CaYZn2 [#225]; PBEsol; atomic volume: 22 A^3/atom
AlLaO6W [#149]; LDA; calculated direct band gap: 3.060 eV
InGaPBi [P2221]; SCAN (remark: doubtful: it includes the strain energy of another functional's geometry); ΔHf: -0.1 eV atom⁻¹
CuGe2PdSc [#119]; r²SCAN; near-Fermi-level density of states (DOS, window half-width ≈ 0.2 eV): 0.337 states/eV per atom
HfS3Se7Zr4 [#156]; HSEsol; calculated direct band gap: 1.599 eV
Ge3Si3Sn2 [#6]; PBEsol; atomic volume: 24 A^3/atom
Al7Pt [#10]; WC; calculated bandgap energy: 0.0 eV
ClO3Rb [#160], using the CsO3Cl cell parameters; RS-DDH; calculated direct band gap: 9.582 eV